DFT results

Be2Cd3Se2Te3 (space group Imm2), at 2 GPa
functional: MACE-MPA-0 (machine-learned potential)
volume per atom: 27.0 Å^3/atom

tetragonal MgAl$_2$Se$_4$ (magnesium aluminum selenide) (space group P-42m, no. 111)
functional: DFT (LDA)
volume per atom: 24.0 Å^3/atom

Ni2GaAl (space group Fm-3m)
functional: TPSS
volume per atom: 11.9 Å^3/atom

rhombohedral Sr-Ni-Au-Cd compound SrNiAuCd (space group R3m, no. 160)
functional: DFT-r2SCAN
volume per atom: 23.4 Å^3/atom

orthorhombic Ga$_2$Al$_3$N$_4$P (space group Imm2, no. 44)
functional: DFT-PBEsol
volume per atom: 12.3 Å^3/atom

MoPt2-type Pt$_2$W, under 4 GPa pressure
functional: DFT-PBEsol
volume per atom: 14.8 Å^3/atom

triclinic ordered ScTe$_{0.5}$Se$_{1.5}$ (space group P1, no. 1)
functional: PET-OMat-S (machine-learned potential)
volume per atom: 26.5 Å^3/atom

rhombohedral ordered LiPbP$_{0.5}$Sb$_{0.5}$ (space group R3m, no. 160)
functional: SevenNet-0 (machine-learned potential)
volume per atom: 27.7 Å^3/atom

Sc3HfCu2 (space group P4/mmm)
functional: DFT-r2SCAN
volume per atom: 19.0 Å^3/atom

tetragonal ordered Nb$_{2.5}$Ta$_{0.5}$Ir (space group P-4m2, no. 115)
functional: DFT-PBEsol
volume per atom: 16.7 Å^3/atom

rhombohedral Mg-Rh compound MgRh$_5$ (space group R32, no. 155)
functional: HSE12s
volume per atom: 13.7 Å^3/atom

HfYB4 (space group Pmmm)
functional: DFT (LDA)
volume per atom: 10.5 Å^3/atom